According to HISS, Al on Hf's site near the interface of amorphous HfO2 on amorphous SiO2 (0.2 Å into the amorphous HfO2 from interface 2, at a site bonded to 7 O) (remark: one site in one model; shallow levels aren't counted) has a stable charge state q at E<sub>F</sub> = E<sub>V</sub> (amorphous HfO<sub>2</sub>) of 0.00 e and a charge state of lowest formation energy at the conduction band minimum of amorphous HfO<sub>2</sub> of -1 e.